Calculated properties

r²SCAN gives a Si interstitial in α-quartz silica (#154) (spin state with total moment 0 μB for defect charge +4 and 1 μB for defect charge +3, metastable form of the defect at charge +4) (remark: a lower electronic state was found; one charge is never the lowest (negative U); an unsure charge correction; other motions may carry the capture; the carrier moves to other atoms on the way, and a lower barrier may exist; one vibration describes it poorly; such barriers missed their lab check, and real ones can be far lower) an electron capture barrier from Marcus theory (initial charge state +4) of 1.14 eV.
HISS gives a F-for-C substitution in 4H-silicon carbide (#186) (k configuration on the C sublattice, M(q = +2) = 1 μ_B, M(q = +1) = 0 μ_B) (remark: one charge is never the lowest (negative U); such barriers missed their lab check, and real ones can be far lower) a Marcus barrier height for hole trapping at the defect with charge +1 of 0.03 eV.